Calculations on Be<sub>2</sub>CdSe<sub>3</sub> in Fdd2, orthorhombic with PET-OMAD-S+D3(BJ) (machine-learned potential) yield a bulk modulus B of 70 GPa.

Calculations on Pt2CoNi3Cu6 in Cm with MACE-MPA-0 (machine-learned potential) yield a bulk modulus B of 167 GPa.

With HSE06+D3(BJ), we obtain for AlSI in Pmn2<sub>1</sub>, orthorhombic a bulk modulus B of 21 GPa.

Calculations on NbIrPb in F-43m, cubic with SevenNet-0 (machine-learned potential) yield a bulk modulus B of 141 GPa.

With DFT (r2SCAN), we obtain for Zr<sub>3</sub>Ni<sub>4</sub>Ge<sub>2</sub>Si<sub>2</sub> in Immm, orthorhombic a bulk modulus B of 172 GPa.

With DFT (PBEsol), we obtain for La4AsN3 in Pm-3m a bulk modulus B of 101 GPa.

Calculations on Ca<sub>3</sub>LaY<sub>4</sub>C<sub>16</sub> in I4mm, tetragonal with PET-OMAD-S (machine-learned potential) yield a bulk modulus B of 93 GPa.

With PET-OMat-S (machine-learned potential), we obtain for La<sub>3</sub>LuCr<sub>4</sub>C<sub>2</sub>Si<sub>4</sub> in Amm2, orthorhombic a bulk modulus B of 80 GPa.

Calculations on ordered K<sub>0.5</sub>Li<sub>0.5</sub>TaO<sub>3</sub> in R3, rhombohedral with DFT (LDA) (remark: doubtful: the cell is unstable against strain in DFT) yield a bulk modulus B of 106 GPa.

With PET-MAD-S 1.6 (machine-learned potential), we obtain for HfNb<sub>2</sub>N in P4/nmm, tetragonal a bulk modulus B of 162 GPa.

Calculations on Ca<sub>2</sub>AlBiO<sub>6</sub> in P2<sub>1</sub>/c, monoclinic with MACE-MPA-0+D3(BJ) (machine-learned potential) yield a bulk modulus B of 150 GPa.

Calculations on ordered Hf<sub>0.25</sub>Zr<sub>0.75</sub>O<sub>2</sub> in I-42m, tetragonal with DFT (r2SCAN) yield a bulk modulus B of 194 GPa.

Calculations on Ir<sub>2</sub>Co<sub>4</sub>Pt in Imm2, orthorhombic with DFT (PBEsol) yield a bulk modulus B of 274 GPa.

With SevenNet-l3i5 (machine-learned potential), we obtain for CaAgF<sub>3</sub> in R3c, rhombohedral a bulk modulus B of 57 GPa.

Calculations on NbMo in Pm-3m, cubic with DFT (PBEsol) yield a bulk modulus B of 232 GPa.

With SevenNet-0 (machine-learned potential), we obtain for BeHg<sub>3</sub>TeS<sub>3</sub> in R3m, rhombohedral a bulk modulus B of 42 GPa.

Calculations on La<sub>2</sub>AgAuGa<sub>4</sub> in Amm2, orthorhombic with DFT (r2SCAN) yield a bulk modulus B of 78 GPa.

Calculations on Ti<sub>2</sub>TaCu<sub>6</sub> in P6/mmm, hexagonal with DFT (PBEsol) yield a bulk modulus B of 169 GPa.

Calculations on ordered In<sub>0.5</sub>Ga<sub>0.5</sub>S in P2<sub>1</sub>/m, monoclinic with DFT (PBEsol) yield a bulk modulus B of 17 GPa.

With PET-OMat-S (machine-learned potential), we obtain for Sc<sub>2</sub>Ge<sub>2</sub>Se<sub>5</sub> in Cm, monoclinic a bulk modulus B of 45 GPa.

Calculations on Sr<sub>2</sub>Si<sub>2</sub>S<sub>5</sub>O in I4/mmm, tetragonal with SevenNet-l3i5 (machine-learned potential) yield a bulk modulus B of 77 GPa.

Calculations on Ga<sub>3</sub>BNP<sub>3</sub> in Cm, monoclinic with DFT (PBEsol) yield a bulk modulus B of 118 GPa.

With EAM (force field), we obtain for Ti<sub>12</sub>FeCo<sub>3</sub> in C2/m, monoclinic a bulk modulus B of 121 GPa.

With rev-vdW-DF2, we obtain for PdPtSe2O6 in P-1 a bulk modulus B of 30 GPa.